alpha-quartz silicon dioxide, Si-site Tc (TcSi), charge -1, spin 2, about C2 symmetry, nucleus: Tc with 4 O at 1.93 to 1.97 Å, part of the defect and with the most spin; PBEsol on HSE06 geometries (remark: not checked against measurements); quadrupole coupling constant CQ of ⁹⁹Tc -52.8 MHz